Simulation summary

* BiAsSe (Pnma), at 300 K: r2SCAN+rVV10 median mean free path Λ of thermal energy carriers 15 nm, κ-weighted median phonon speed 1.5 km/s, median lifetime of heat-carrying phonons 12 ps
* Na2HPO4·H2O (P-1): r2SCAN meta-GGA rms displacement of Na along the a axis at 298 K 0.125 Å, RMS atomic displacement (Na, b axis, 298 K) 0.127 Å, √⟨u_c²⟩ of Na at 298 K 0.133 Å, rms displacement of H along the a axis at 298 K 0.168 Å, RMS atomic displacement (H, b axis, 298 K) 0.162 Å, √⟨u_c²⟩ of H at 298 K 0.173 Å